First-principles data

1. H loss from Si3H8* to give SiH3SiH2SiH2* and H* on the Si-terminated (110) facet of Mo3Si already carrying 14.8 F adatoms per nm², 1.35 nm² cell: r2SCAN+rVV10//rev-vdW-DF2 (remark: not checked against measurements; the surface itself rearranges; the layer rearranges into a lower form than its reference; it may split as it lands; the layer has a lower arrangement that the search missed; may include a further rebuilding of the surface) reaction energy at infinite separation of the adsorbed species -0.58 eV
2. clean InAs (110), reaction SbH3(g) → SbH2* + H* (dissociative adsorption; SbH2 goes to the In atom and H to the As atom) at two bonded surface atoms (bare In and bare As), 1.57 nm² cell: r2SCAN+rVV10 ΔE_ZPE of the intrinsic activation barrier (adsorbed state → TS) -0.09 eV, ZPE(TS) − ZPE(separated reactants) -0.05 eV, ZPE shift of the initial-state adsorption energy (before reaction) 0.04 eV, change in the product's energy relative to the separated reactants on including ZPE 0.05 eV
3. individual vanadium atom adsorbed on Si(111) whose outermost atoms are each terminated by one fluorine atom: transition-state theory on PBEsol with r2SCAN+rVV10's prefactor (remark: the same calculation in r2SCAN+rVV10 missed its lab check on barriers; an idealized termination) jump rate per path along the easiest diffusion direction at 25 °C 1.3e+10 s⁻¹, jump rate per path along the easiest diffusion direction at 100 °C 4.1e+10 s⁻¹, jump rate per path along the easiest diffusion direction at 250 °C 1.5e+11 s⁻¹
4. [Pb(C4H3O6)(H2O)]- in aqueous media, distorted seesaw, singlet, ligand bound by 1 alcohol O, 1 alcohol OH and 1 carboxyl O, protonated at coordinated alcohol O; ligand, in any protonation state: L-tartrate: B3LYP-D4/C-PCM with no outer waters highest vibrational wavenumber in the harmonic approximation 3808 cm⁻¹
5. monoclinic InGaZnO4 (IGZO) (P2/m, #10), F on the O site complexed with Li on the Zn site, with its cations ordered, on the O site with 3 In + 1 Zn neighbours at a mean 2.12 Å, net spin 1 μB at charge +1 and 0 μB at charge 0, in a metastable form at charge +1: HISS (remark: such values missed their lab check) vertical emission energy for radiative electron capture at charge state +1 1.90 eV, vertical photoionization energy for hole emission from charge state +1 2.15 eV
6. Si-O bond scission in Si(CH3)2(OH)-OSi(OH)3 (low-k SiCOH cluster model) by aqueous OH⁻ in the presence of N(CH3)4⁺, 3 further explicit waters, etchant at 1 mol/L, its parts already together, associative path: ωB97M-V/SMD//B3LYP-D4 (remark: this method missed its lab check) gas-phase electronic contribution to the activation free energy at 25 °C 123.9 kJ/mol, contribution of implicit solvation to the free energy of activation at 25 °C -56.1 kJ/mol, ΔZPVE term in ΔG‡ (25 °C) 6.3 kJ/mol, ΔH_therm contribution to ΔG‡(25 °C) -6.0 kJ/mol, entropy correction (-TΔS) to the Gibbs activation energy at 25 °C 14.3 kJ/mol
7. monoclinic ZrO2 (P21/c), In on Zr's site, charge 0, spin 1/2, about C1 symmetry, nucleus: Zr with 7 O at 2.06 to 2.28 Å, 2.13 Å from the atom with the most spin: r2SCAN on HSE06 geometries (remark: a lower, rearranged state exists; the isotropic part lacks core polarization; in a test radical the isotropic part was over 25% off the all-electron value) ⁹¹Zr anisotropic hyperfine coupling constant b (A∥ = a + 2b) 0.40 MHz
8. AlN (aluminum nitride), Mn on the Al site, charge 0, spin 2, about C3v symmetry, nucleus: Al with 4 N at 1.86 to 1.90 Å, 3.13 Å from the atom with the most spin, mean of 6 alike: r2SCAN on HSE06 geometries ²⁷Al C_Q 2.28 MHz, spin density integrated over the atom's Voronoi cell 0.013 electrons
9. Zn2SnO4 (P4122) with 25% of the Sn sites occupied by Ta (3.1×10²¹ cm⁻³), periodic array of neutral dopants, at the undoped r2SCAN lattice, no spin-orbit coupling: HSE06 on r2SCAN geometries (remark: not checked against measurements) rigid-band Fermi level above the CBM of the pristine host at the same electron density 1.938 eV, Fermi-level density of states N(E_F) for the same number of electrons in rigid host bands 3.4e+21 per eV per cm³
10. polar orthorhombic hafnium oxide (Pca21, #29), Zr on the Hf site complexed with a vacancy on the O sublattice, charge -1, spin 1/2, on the O site with 4 Hf at a mean 2.18 Å, about C1 symmetry, nucleus: Hf with 6 O at 2.08 to 2.20 Å, 3.33 Å from the atom with the most spin: hybrid DFT (HSE06) (remark: the electron may be partly the host's own) spin density integrated over the atom's Voronoi cell 0.096 electrons, atomic p spin population ρ_p (PAW sphere) 0.001 electrons, d-orbital spin population in the atom's PAW sphere 0.062 electrons
11. glassy Na2Si2O5, reaction Si-O + HF → Si-F + H-O of one molecule with one Si-O bond, at one 1.64 Å bond picked as typical, with the attacked Si bonded to 4 O, and the leaving O to 2 Si at an angle of 130° to the bond: PBE0-D3(BJ) on r2SCAN+rVV10 geometries (remark: the same calculation in r2SCAN+rVV10 missed its lab check on reaction energies; a learned potential made the glass; other bonds change too; the search is unsure in glasses with a metal) energy of the product minus that of the free molecule plus the empty glass 0.33 eV
12. β-gallium oxide, F on the O site complexed with Fe on the Ga site, charge +1, spin 5/2, on the O site with 3 Ga at a mean 1.91 Å and the Ga site with 6 O at a mean 2.00 Å, about C1 symmetry, nucleus: O with 3 Ga at 1.87 to 2.14 Å and 1 Fe at 2.02 Å, 2.02 Å from the atom with the most spin: PBEsol on HSE06 geometries isotropic hyperfine parameter a for ¹⁷O -10.0 MHz, ¹⁷O dipolar hyperfine coupling T (A∥ = a_iso + 2T) -2.81 MHz, ¹⁷O NQCC -2.52 MHz, spin density integrated over the atom's Voronoi cell 0.116 electrons
13. Na interstitial in a-W50Si20N30, relaxed from the largest voids, mean over sites: DFT (r2SCAN) (remark: this method missed its lab check; a learned potential made the glass; the glass settled further at some sites; single hops understate the barrier to diffusion) minimum migration energy for one hop 2.06 eV, E_sol at the saddle point of the easiest hop, referenced to bulk Na 2.48 eV
14. rutile (titanium dioxide), F on the O site, net spin 0 μB at charge +1 and 1 μB at charge 0: hybrid DFT (HSE06) (remark: depends on the cell's size) mass-weighted structural difference ΔQ = (Σ m_i ΔR_i²)^½ between charge states +1 and 0 2.88 amu^½ Å, largest atom displacement on changing charge state, +1/0 0.14 Å
15. Ga-Zn-O in the amorphous phase (Ga:Zn at. ratio 5:1), Ga atom (bonded to 4 O; 3.08 Å from the defect) at an O vacancy holding two H (charge +2; as one H on metal and a hydroxyl; the missing O was bonded to 3 Ga; nearest metals Ga at 1.9 Å, Ga at 2.0 Å, Ga at 2.1 Å, Zn at 3.0 Å and Ga at 3.1 Å): HSE06 on r2SCAN geometries (remark: such values missed their lab check; a learned potential made the glass) ⁷¹Ga C_Q 17.8 MHz
16. N-on-O substitutional defect near the amorphous SiO2/amorphous InGaZnO4 heterointerface, 0.8 Å into the amorphous InGaZnO4 from interface 1, at a site bonded to 1 Ga + 1 In + 1 Si: DFT (r2SCAN) (remark: one site in one model; shallow levels aren't counted; includes a wider rearrangement of the stack; a more oxidized form may be more stable) energetically favored charge state with the Fermi level at the top of the valence band of amorphous InGaZnO4 5 e, q at E_F = E_CBM of amorphous InGaZnO4 -1 e
17. Cu(dmap)2 adsorbed on Al/Cu-terminated θ-CuAl2(101), dmap: 1-dimethylamino-2-propoxide: rev-vdW-DF2 (remark: a bond is so stretched that an adsorbate may be little more than its pieces; some starts fell apart, so it may be short-lived) d_max(C-N) within the adsorbate 1.50 Å, length of the Cu–N bond in the adsorbed state 2.09 Å
18. one Pt adatom on the Mo(110) surface biaxially compressed by 1.5%: RPBE (remark: the same calculation in r2SCAN+rVV10 missed its lab check on metal adatoms) E_b of the adatom relative to the free atom (negative = bound) -5.689 eV
19. cubic Co (cobalt) (Fm-3m, #225): DFT (PBEsol) lattice constant a 3.468 Å; vs lab value: a = 3.545 Å (α, fcc, above 422 C)
20. amorphous phase of In-Ga-Zn-O with 2:1:2 cation stoichiometry, O atom (bonded to 1 In, 1 Ga and 2 Zn; 3.90 Å from the defect) at interstitial H (charge +1; as a hydroxyl; nearest metals Zn at 2.5 Å, Zn at 2.5 Å, Ga at 2.5 Å, In at 2.7 Å and In at 3.2 Å): LAK on r2SCAN geometries (remark: such values missed their lab check; a learned potential made the glass) nuclear quadrupole coupling constant C_Q of ¹⁷O 2.20 MHz
21. amorphous phase of In-Ga-Zn-O with 2:1:3 cation stoichiometry, O atom (bonded to 2 In and 2 Zn; to 1 In and 2 Zn without the defect; 2.81 Å from the defect) at interstitial H (charge -1; as H on metal; nearest metals Zn at 1.5 Å, Zn at 1.8 Å, Zn at 1.9 Å, Zn at 2.9 Å and Zn at 3.4 Å): DFT (r2SCAN) (remark: not checked against measurements; a learned potential made the glass; usually not the lowest form at this charge; includes a lasting rearrangement of the glass; without the cell's charged background, about 0.2 eV higher per unit of positive charge; with the core hole its sign may differ) initial-state O 1s core-level binding energy shift relative to the O average in the defect-free film -0.20 eV, initial-state O 1s core-level binding energy shift relative to the same atom in the defect-free structure 0.54 eV
22. the gas-phase ligand exchange TaF5 + BBr3 → TaBrF4 + BBr2F: transition-state theory with Eckart tunneling on ωB97M-V//ωB97X-D3(BJ) (remark: not checked against measurements; part of the path wasn't followed, so the barrier may be higher; overstated, as the saddle lies below the reactants) log10 P_rxn (per collision, T = 100 °C, high-pressure limit) -3.7, log10 P_rxn (per collision, T = 200 °C, high-pressure limit) -4.1, log10 P_rxn (per collision, T = 300 °C, high-pressure limit) -4.3, log10 P_rxn (per collision, T = 400 °C, high-pressure limit) -4.4
23. regular As-As bond with an added F atom near the Al2O3/As-terminated GaAs(001) interface, 1.0 Å into the GaAs from interface 1, the upper As-terminated (001) face of GaAs against Al2O3: hybrid DFT (HSE06) (remark: one site in one model; one charge is only metastable; the passivant doesn't stay bonded at the defect; the defect moves or rebonds away from this site; this method missed its lab check) +1/0 CTL relative to the GaAs VBM -0.53 eV
24. Ga-Zn-O in the amorphous phase (Ga:Zn at. ratio 2:1), O atom (neighbours Ga at 1.87 Å (which has 4 O), Ga at 1.87 Å (4 O), Ga at 2.07 Å (3 O); 3.14 Å from the defect) at an O vacancy (charge 0; the missing O was bonded to 3 Ga; nearest metals Ga at 1.4 Å, Ga at 1.5 Å, Ga at 2.8 Å, Ga at 3.4 Å and Ga at 3.6 Å): DFT (r2SCAN) (remark: not checked against measurements; a learned potential made the glass; includes a lasting rearrangement of the glass; with the core hole its sign may differ) initial-state O 1s core-level binding energy shift relative to the O average in the defect-free film 0.14 eV, initial-state O 1s core-level binding energy shift relative to the same atom in the defect-free structure -0.56 eV
25. wurtzite GaN (P63mc), B on Ga's site next to Zn on Ga's site, charge 0, spin 1/2, about C1 symmetry, nucleus: Ga with 4 N at 1.94 to 1.96 Å, 3.5 Å from the atom with the most spin: r2SCAN on HSE06 geometries (remark: the isotropic part lacks core polarization; in a test radical the isotropic part was over 25% off the all-electron value) gallium-69 contact hyperfine constant -13.6 MHz, ⁶⁹Ga anisotropic hyperfine parameter b (A∥ = a + 2b) 0.53 MHz
26. w-Al0.67Sc0.33N(0001) capacitor (Mo(110) electrodes, shorted, V = 0), 8 cation planes thick, ordered alloy with zigzag chains of the rarer cation, bcc Mo strained to fit the film, single domain, with 1/3 F added for each outermost cation at its top interface, polarized away from the top interface: LDA on r2SCAN+rVV10 geometries (remark: not checked against measurements; an interface reacted; includes any change in the interface's reconstruction) energy change from the stoichiometric interface (relative to F2 at 0 K, uncorrected) -3.83 eV per F added
27. the aqueous cleavage of the Ge-O bond of Ge(GeH3)3-OGeH3 (a cluster model of germanium's native oxide) by acid hydrolysis with H3O⁺, 3 further explicit waters, etchant at 1 mol/L, associative path: ωB97M-V/SMD//B3LYP-D4 (remark: this method missed its lab check; no saddle was found, so a constrained structure stands in for it) electronic energy of TS1 (Ge–O bond formation) relative to the isolated reactants -36.2 kJ/mol
28. gaseous NiF(dmap), name: (1-dimethylamino-2-propoxo)fluoronickel: binary-encounter-Bethe (BEB) theory on Hartree-Fock orbitals with an ωB97M-V threshold (remark: not checked against measurements; its ionization threshold is unsure) Maxwellian electron-impact ionization rate coefficient at T_e = 2 eV 2.1e-16 m³/s, Maxwellian electron-impact ionization rate coefficient at T_e = 3 eV 2e-15 m³/s
29. InP (indium phosphide), Ag on the In site, net spin 2 μB at charge 0 and 1 μB at charge -1: HISS (remark: such values missed their lab check) energy released on relaxing charge state 0 from the equilibrium geometry of charge state -1 to its own 0.14 eV, Huang-Rhys parameter for charge state 0, from the relaxed geometry of charge state -1 10, effective phonon energy ħΩ in charge state 0, along the 0/-1 configuration coordinate 12 meV, energy released on relaxing charge state -1 from the equilibrium geometry of charge state 0 to its own 0.17 eV, Huang-Rhys parameter for charge state -1, from the relaxed geometry of charge state 0 11, effective phonon energy ħΩ in charge state -1, along the 0/-1 configuration coordinate 14 meV
30. dissociation of adsorbed N2H4 into adsorbed NH2NH and H on C2H5-precovered Ru(10-15) (5.9 C2H5 per nm²), 1.35 nm² cell: optB88-vdW//rev-vdW-DF2 (remark: not checked against measurements; the layer rearranges into a lower form than its reference; the layer rearranges into a higher form than its reference, and a lower one may exist; the layer has a lower arrangement that the search missed; the search may have missed a lower arrangement of the layer) reaction energy at infinite separation of the adsorbed species -0.46 eV
31. Si–N bond cleavage in Si(NH2)2(OH)-NH2 (a silicon nitride cluster model) by HF2⁻ with NH4⁺ in aqueous solution, 3 further explicit waters, etchant at 1 mol/L, its parts already together, associative path: ωB97M-V/SMD//B3LYP-D4 (remark: this method missed its lab check; ωB97M-V's Si-N barriers are far below those from measured etch rates) gas-phase electronic contribution to the activation free energy at 25 °C -1.7 kJ/mol, contribution of implicit solvation to the free energy of activation at 25 °C 33.0 kJ/mol, ΔZPVE term in ΔG‡ (25 °C) -8.5 kJ/mol, ΔH_therm contribution to ΔG‡(25 °C) -0.4 kJ/mol, entropy correction (-TΔS) to the Gibbs activation energy at 25 °C 1.8 kJ/mol
32. low-cristobalite SiO2(101) (single-silanol coverage: 4.9 nm⁻²), band of the O-H stretch of weakly hydrogen-bonded OH bonded to Si (the lower in wavenumber of 2 such; 4 modes per cell) at the reacting site before the step O-H* + HfCp2Cl2 → O-Hf(C5H5)2Cl* + HCl, 1.6 nm² cell: rev-vdW-DF2 (remark: such values missed their lab check in r2SCAN+rVV10) ω_harm (intensity-weighted mean) 3538 cm⁻¹